crystal & symmetry & system & observed & method & result \\
\hline
HfZrO$_{2}$(TeO$_{3}$)$_{2}$ & P2$_{1}$ & - & - & r²SCAN+D4 & density 7.04 g/cm³ \\
LiPt$_{4}$Ga$_{3}$ & P4/mmm & - & - & DFT-PBE & density 14.10 g/cm³; cohesive energy 4.59 eV/atom; states at Fermi level 0.24 per eV per atom \\
Ba$_{3}$AuH$_{5}$ & P4/mmm & - & - & DFT-r2SCAN & density 5.36 g/cm³; cohesive energy 2.91 eV/atom \\
Tc$_{2}$Al$_{2}$GeSi & C2 & - & - & DFT-r2SCAN & density 7.07 g/cm³; energy above competing phases 42 meV/atom; cohesive energy 5.23 eV/atom \\
ThCo$_{2}$Si$_{2}$ & I4/mmm & - & - & DFT-r2SCAN & density 8.62 g/cm³; energy above competing phases -110 meV/atom; cohesive energy 5.69 eV/atom; states at Fermi level 0.52 per eV per atom \\
InOF & Fddd & - & density 6.6 g/cm³ & DFT-r2SCAN & density 6.57 g/cm³; energy above competing phases -24 meV/atom; cohesive energy 4.34 eV/atom \\
PbThF$_{8}$ & P$\bar{1}$ & - & - & r²SCAN+rVV10 & density 7.15 g/cm³; energy above competing phases 19 meV/atom; cohesive energy 4.93 eV/atom \\
Ba$_{5}$Ta$_{2}$Sb$_{2}$O$_{15}$ & P$\bar{3}$m1 & - & - & DFT-r2SCAN & density 7.37 g/cm³; energy above competing phases 4 meV/atom; cohesive energy 5.89 eV/atom \\
Pd$_{5}$InP & P4/mmm & - & - & DFT-r2SCAN & density 10.37 g/cm³; energy above competing phases -65 meV/atom; cohesive energy 4.36 eV/atom; states at Fermi level 0.15 per eV per atom \\
Ra$_{2}$RuH$_{6}$ & P$\bar{3}$m1 & - & - & r²SCAN+rVV10 & density 7.24 g/cm³; energy above competing phases 77 meV/atom; cohesive energy 3.20 eV/atom \\
La$_{2}$Cu$_{8}$Al$_{2}$H & P2 & without spin polarization & - & DFT-r2SCAN & density 7.07 g/cm³; cohesive energy 4.00 eV/atom; states at Fermi level 0.432 per eV per atom \\
BaTa$_{2}$V$_{2}$O$_{11}$ & R$\bar{3}$m & - & - & DFT-r2SCAN & density 5.13 g/cm³; energy above competing phases -21 meV/atom; cohesive energy 6.65 eV/atom \\